First-principles data

compound & case & theory & remark & result \\
\hline
otherwise clean Si(001)-2×1 & reaction SiHCl2* → SiCl2* + H* (decomposition of an adsorbed fragment; the group's H moves to a surface Si atom that is three or more bonds from its site, and its Si atom bonds to a surface Si atom that is bonded to its site) at neighbouring atoms of two dimers in one row (Si-SiHCl2 and Si-H), 2.36 nm² cell & transition-state theory on r2SCAN+rVV10 & this method missed its lab check on barriers; a lower path may exist; the reference surface isn't in its lowest form; the reference surface relaxed to a lower form & log k (base 10, s⁻¹), 400 °C 5.2; log k (base 10, s⁻¹), 600 °C 7.0; log k (base 10, s⁻¹), 800 °C 8.2; log k (base 10, s⁻¹), 1000 °C 9.0 \\
gaseous MnEt(CO)5 & name: pentacarbonyl(ethyl)manganese & ωB97X-D3(BJ) & - & vibrational zero-point energy 2.986 eV \\